First-principles data

r2SCAN run on tetragonal Au₄SnO₄ in #86 finished: shear modulus of elasticity = 5 GPa, Young modulus = 15 GPa
r2SCAN run on rhombohedral praseodymium gallate in #167 (remark: 4f levels left out) finished: computed direct band gap = 4.68 eV
r²SCAN+U run on triclinic Sr₂Ni(SeO₃)₃ in #2 finished: bulk modulus = 49 GPa
Meep, on r²SCAN with the gap of HSE06 run on trigonal BiGaTeO₆ in #149 finished: flat-lens zone efficiency at λ = 633 nm = 34.5 %
G0W0@r²SCAN (with r²SCAN's spin-orbit coupling added) run on Aurivillius-phase barium bismuth niobate finished: computed lowest direct G₀W₀ quasiparticle gap including SOC = 3.27 eV, computed offset of the smallest direct gap above the band gap in G0W0 with SOC = 0.34 eV
HSE06 run on orthorhombic RbErZnSe₃ in #63 (remark: 4f levels left out) finished: computed direct band gap = 3.10 eV
r2SCAN run on monoclinic V₈AlC₄ in #12 (remark: the magnetic order is undecided) finished: largest local moment = 0.16 μ_B, Js = 0.05 T, abs((N_↑ − N_↓)/(N_↑ + N_↓)) at EF = 18 %, FM stabilisation energy against the most favourable competing order = 1 meV per magnetic atom
DFT (r²SCAN) run on tetragonal Rb₂NaMnF₆ in #139, start: r²SCAN finished: Eg (r2SCAN starting point of G0W0) = 1.07 eV
r²SCAN+rVV10 run on monoclinic InAsSe in #11 finished: volume = 27.2 Å^3/atom
r²SCAN+rVV10 run on monoclinic MgHg₂Te₃ in #9 finished: ρ = 6.53 g/cm^3, decomposition energy (negative if stable) = 13 meV per atom, E_coh = 2.24 eV/atom
the Boltzmann equation for a metal (on r²SCAN's electron-phonon coupling, with PBEsol's spin-orbit correction) run on tetragonal Y₄HfN₅ in #79 finished: electron MFP at 300 K (r²SCAN, incl. SOC correction if any) = 11.1 nm, phonon contribution to the electrical resistivity at 300 K at the r2SCAN level, with any spin-orbit coupling (SOC) correction included = 22.88 μΩ-cm, r2SCAN resistivity of a square wire of width 8 nm at 300 K, including any spin-orbit correction = 41.3 μΩ-cm, electron transport relaxation time τtr at 300 K (Drude model, r2SCAN, incl. any SOC correction) = 13.1 fs, resistivity anisotropy ρ_max/ρ_min = 1.18, electron-phonon resistivity at 300 K along the direction of highest conductivity = 20.57 μΩ-cm
r2SCAN run on orthorhombic rubidium tetrafluoroaluminate in #59 finished: lattice thermal conductivity along the a axis at 300 K from the Boltzmann transport equation with r2SCAN = 3.90 W m⁻¹ K⁻¹, lattice contribution to the thermal conductivity along b at 300 K (Boltzmann transport, r2SCAN meta-GGA) = 4.00 W m⁻¹ K⁻¹, lattice thermal conductivity along [001] at 300 K obtained by solving the BTE with r2SCAN force constants = 1.05 W m⁻¹ K⁻¹, phonon MFP at 50% of cumulative κL at 300 K from the Boltzmann transport equation with r2SCAN = 2.5 nm, directionally averaged lattice thermal conductivity κl at 300 K for a monoisotopic composition (Peierls–Boltzmann equation, r2SCAN) = 2.99 W m⁻¹ K⁻¹, four-phonon scattering fraction for heat-carrying modes at 300 K from the Boltzmann transport equation with r2SCAN = 17.1 %
r²SCAN+rVV10 run on orthorhombic InSiP in #44 finished: volume = 23.4 Å^3/atom
anisotropic Eliashberg theory in r²SCAN run on rhombohedral ScHfN₂ in #166 finished: anisotropic Eliashberg Tc (r2SCAN) = 1.4 K
r2SCAN run on tetragonal Tl₂CoF₅ in #123 finished: volume = 18.1 Å^3/atom
r2SCAN run on Cu2B2Se3S in C2 finished: ε_elec from r2SCAN = 8.61